According to r2SCAN meta-GGA, a single B atom inserted into amorphous Ti₄₂Si₈N₅₀ (avg. over cells, w/o ZPE) (remark: not checked against measurements; a most stable site has a host atom moved to another place, and a lower one may have been missed; the glass itself settled at a site, which makes this unsure; a cell of the glass isn't fully settled; a learned potential made the glass) has a per-atom solution energy at the ground-state site, relative to α-rhombohedral boron of -0.94 eV.

According to ωB97M-V/SMD//B3LYP-D4, the Si-N cleavage reaction in silicon nitride wet etching by aqueous H₂PO₄⁻ (model cluster Si(NHSiH₃)(NH₂)₂-NHSiH₃) (with 3 extra explicit water molecules and 1 M etchant, via an associative route) (remark: this method missed its lab check; ωB97M-V's Si-N barriers are far below those from measured etch rates) has a gas-phase electronic term ΔE‡_gas of the Gibbs energy of activation at 25 °C of -46.0 kJ mol⁻¹, an implicit solvation contribution to the free energy barrier at 25 °C of 5.2 kJ mol⁻¹, a zero-point vibrational energy (ZPVE) contribution to the Gibbs energy of activation at 25 °C of 16.9 kJ mol⁻¹, a thermal contribution to the activation enthalpy (excluding zero-point energy) at 25 °C of -1.4 kJ mol⁻¹ and an activation entropy term −TΔS‡ at 25 °C of 57.9 kJ mol⁻¹.